Ta-V-Pt compound Ta₅VPt₂ (space group P4̄m2), aluminum-for-platinum substitution (Al_{Pt}), 1 out of 8 / PBEsol+DMFT / largest lasting moment of a d shell in the paramagnet: 0.694 μB / largest instantaneous moment of a d shell: 1.974 μB
Cr-Au-In compound CrAu₆In (space group P4/mmm), neutral gold-on-indium antisite (AuIn), 32-atom supercell / PBEsol+DMFT (remark: not the ground state) / largest lasting moment of a d shell in the paramagnet: 4.518 μB / largest instantaneous moment of a d shell: 4.576 μB
SrLaNiO4 (space group Cmcm), Y substituting for La, 1 in 4 / PBEsol+DMFT / largest lasting moment of a d shell in the paramagnet: 1.274 μB / largest instantaneous moment of a d shell: 1.580 μB
Ba₂NiSbO₆ (space group I4/mmm) / PBEsol+DMFT / largest lasting moment of a d shell in the paramagnet: 0.712 μB / largest instantaneous moment of a d shell: 1.413 μB